Computed values

Formula	Symmetry	Functional	Result
NpSmN2Te	P2_1/m	r²SCAN	net magnetisation without the 4f contribution 2 μB per formula unit; magnetization excluding 4f moments 0.22 T
CoHo2Ge2	C2/m	r²SCAN	net magnetisation without the 4f contribution 0.00 μB per formula unit
Ba2DyCu4O8	Cmmm	r²SCAN	net magnetisation without the 4f contribution 0.00 μB per formula unit
Dy3NiGaS7	P63	r²SCAN	net magnetisation without the 4f contribution 0.00 μB per formula unit
UPm2Rb2S6	C2/m	r2SCAN+rVV10	net magnetisation without the 4f contribution 0.00 μB per formula unit
PuCu2ErO2S2	P4mm	r²SCAN	net magnetisation without the 4f contribution 5 μB per formula unit; magnetization excluding 4f moments 0.48 T
Re2Pm5O12	C2/m	r²SCAN	net magnetisation without the 4f contribution 0.00 μB per formula unit
ErCmS3	Cmcm	r²SCAN	net magnetisation without the 4f contribution 0.00 μB per formula unit